{"formula": "Sr4GeBr4", "sg": "P-43m, no. 215", "xc": "DFT (LDA)", "remark": "doubtful: the gap is so narrow that the bands may be crossed or inverted", "calculated minimum direct energy gap [eV]": 0.036}